First-principles data

scandium- and vanadium-codoped Hf0.5Zr0.5O2, space group Pbcn (No. 60), cation-site fractions 9.38% Sc and 9.38% V, fully relaxed Hf13Zr13Sc3V3O64 supercell, one special quasi-random structure by r²SCAN+rVV10 => ECN(V) 4.8, mean V bond length 1.837 Å, ECN(O) 2.7, mean O bond length 2.038 Å